Simulation summary

Crystal, Symmetry, System, Theory, Remark, Result
MgSn₃O₄, No. 8, +1.2% [001] uniaxial strain, SevenNet-l3i5+D3(BJ) (machine-learned potential), doubtful: it relaxed to a cell whose proportions differ from the given one's by over 8%, softest optical mode frequency at q = 0 (negative if unstable) -61.21 1/cm
cubic BaTiO₃, -, -, vdW-DF-cx, -, softest optical mode frequency at q = 0 (negative if unstable) -175.2 1/cm
calcite-type AlBO₃, -, "(0001) in-plane biaxial strain of +3%, no out-of-plane cell relaxation", PBEsol, -, softest optical mode frequency at q = 0 (negative if unstable) 295.1 1/cm; ε_∞ (isotropic average) 3.296; n_∞ (orientational average) 1.815; birefringence (n_e − n_o) -0.104
hcp Ir, P63/mmc, at 10 GPa, LDA, -, softest optical mode frequency at q = 0 (negative if unstable) 135.4 1/cm
α-Ti, -, +2.25% [0001] uniaxial strain, LDA, -, softest optical mode frequency at q = 0 (negative if unstable) 97.87 1/cm
ScGaN₂, No. 123, -, PBEsol, -, softest optical mode frequency at q = 0 (negative if unstable) 101.0 1/cm
cubic Na₃SbSe₄, No. 217, ε_biax = +1.2% in the (001) plane, PBE, -, softest optical mode frequency at q = 0 (negative if unstable) 44.54 1/cm
HfGeO₄, No. 119, at 6 gigapascals, PBEsol, -, softest optical mode frequency at q = 0 (negative if unstable) 149.1 1/cm
MgAl₃, No. 65, -, PBEsol, -, softest optical mode frequency at q = 0 (negative if unstable) 113.2 1/cm
GaBP₂, No. 160, ε_biax = -1% in the (0001) plane, PET-OMAD-S (machine-learned potential), -, softest optical mode frequency at q = 0 (negative if unstable) 115.1 1/cm
Cs₂AgScCl₆, No. 123, -, PBEsol, -, softest optical mode frequency at q = 0 (negative if unstable) 35.67 1/cm
Hf4Cr2BN, P-3m1, -, MACE-MPA-0 (machine-learned potential), -, softest optical mode frequency at q = 0 (negative if unstable) 31.33 1/cm
Cd₃Se₂Te, No. 156, ε_biax = +2% in the (0001) plane, r²SCAN, -, softest optical mode frequency at q = 0 (negative if unstable) 28.60 1/cm
La₂Pd₂Cd, No. 127, -, PET-MAD-S 1.6 (machine-learned potential), -, softest optical mode frequency at q = 0 (negative if unstable) 42.08 1/cm
hexagonal InGaO₃, -, ε_biax = +1% in the (0001) plane, PBEsol, -, softest optical mode frequency at q = 0 (negative if unstable) 82.91 1/cm; ε_∞ (isotropic average) 4.601; n_∞ (orientational average) 2.145
hexagonal ZnSe, -, ε_biax = -2.4% in the (101̄0) plane, Stillinger-Weber (force field), -, softest optical mode frequency at q = 0 (negative if unstable) 78.23 1/cm
Al3As2Sb, P3m1, +0.5% biaxial strain in the (0001) plane, PBEsol, -, softest optical mode frequency at q = 0 (negative if unstable) 35.78 1/cm
GaBNP, P-6m2, +1% biaxial strain in the (0001) plane, PBE+D3(BJ), -, softest optical mode frequency at q = 0 (negative if unstable) 22.60 1/cm
BAl₂N₃, No. 186, -, PBEsol, -, softest optical mode frequency at q = 0 (negative if unstable) 116.3 1/cm; ε_∞ (isotropic average) 4.824; n_∞ (orientational average) 2.196; birefringence (n_e − n_o) -0.014
C15 SrPd₂, -, at the lattice parameters of SrRh₂, PET-MAD-S 1.6 (machine-learned potential), -, softest optical mode frequency at q = 0 (negative if unstable) 80.26 1/cm
NaAg₃I₄, No. 215, -, PBE, -, softest optical mode frequency at q = 0 (negative if unstable) 24.17 1/cm; ε_∞ (isotropic average) 4.247
PbSbAsO₆, No. 149, "(0001) in-plane biaxial strain of +2%, no out-of-plane cell relaxation", PBE, -, softest optical mode frequency at q = 0 (negative if unstable) 63.28 1/cm; ε_∞ (isotropic average) 4.651; n_∞ (orientational average) 2.156; birefringence (n_e − n_o) -0.071
Ge₄Si, No. 119, -, r²SCAN, -, softest optical mode frequency at q = 0 (negative if unstable) 69.04 1/cm
TaTiSi₂, No. 65, -, PET-MAD-S 1.6 (machine-learned potential), -, softest optical mode frequency at q = 0 (negative if unstable) -83.35 1/cm
TiTaNb₂N₄, No. 156, -, PBEsol, -, softest optical mode frequency at q = 0 (negative if unstable) 95.48 1/cm
Os, No. 194, "(112̄0) in-plane biaxial strain of +3%, no out-of-plane cell relaxation", PBE, -, softest optical mode frequency at q = 0 (negative if unstable) 143.2 1/cm
Ga₄TeSe₃, No. 156, -, PET-OMat-S+D3(BJ) (machine-learned potential), -, softest optical mode frequency at q = 0 (negative if unstable) 20.32 1/cm
BiSb₃Se₂Te₄, No. 6, -, PET-MAD-S 1.6+D3(BJ) (machine-learned potential), -, softest optical mode frequency at q = 0 (negative if unstable) 41.03 1/cm
Ge₂Si, No. 12, at 2 gigapascals, PET-OMat-S (machine-learned potential), -, softest optical mode frequency at q = 0 (negative if unstable) 86.29 1/cm
Sc₄Al₃N₇, No. 71, -, MACE-MPA-0 (machine-learned potential), -, softest optical mode frequency at q = 0 (negative if unstable) -93.54 1/cm
Ti₂CSn, No. 194, at the lattice parameters of Hf₂CSn, PET-MAD-S 1.6 (machine-learned potential), -, softest optical mode frequency at q = 0 (negative if unstable) 42.09 1/cm
LaLuO3, P3m1, +4.5% shear strain between [0001] and [1-100], PBE, -, softest optical mode frequency at q = 0 (negative if unstable) 91.00 1/cm; ε_∞ (isotropic average) 4.497